Calculated properties

[r2SCAN] amorphous gallium-zinc oxide (1:1 Ga:Zn), 11 O atoms (those within 4 Å of the defect) at an O vacancy (charge 0; the missing O was bonded to 2 Ga and 1 Zn; nearest metals Zn at 1.4 Å, Ga at 1.7 Å, Ga at 3.0 Å, Ga at 3.1 Å and Ga at 3.4 Å) (remark: not checked against measurements; a learned potential made the glass): initial-state contribution to the mean oxygen 1s binding-energy shift from the same atoms in the absence of the defect = -0.08 eV
[harmonic transition-state theory on RPBE//rev-vdW-DF2] surface reaction MoOF4_ads → MoF4_ads + O_ads on Mo(110) with 10.7 × 10¹⁴ cm⁻² of preadsorbed H, surface cell area 1.12 nm² (remark: may be too fast, as any rise to the separated fragments isn't counted): log10 k_f(200 °C) in s⁻¹ = 9.8, log10 k_f(300 °C) in s⁻¹ = 10.4, log10 k_f(400 °C) in s⁻¹ = 10.8, log10 of the reactive sticking probability at 300 °C, assuming no blocking by the layer = 0.0
[r2SCAN+rVV10 with PBEsol's Born charges and ε∞] rock-salt CaO with 2 Sr for Ca in 16 formula units, one quasi-random cell, stress-free, space group Fmmm, pseudocubic axes a ≤ b ≤ c, single domain at 0 K and fixed strain (remark: this method missed its lab check): directionally averaged static relative permittivity ε_r = 15.3, static k-value in the a direction = 15.2, total (electronic + ionic) dielectric constant along b = 15.2, static ε_r along c = 15.4
[r2SCAN] ferroelectric orthorhombic HfO2, Hf-site Si, defect charge -1, C1 point symmetry: average distance between the defect Si atom and 3 neighboring O atoms = 1.694 Å, net spin magnetic moment = 1 Bohr magnetons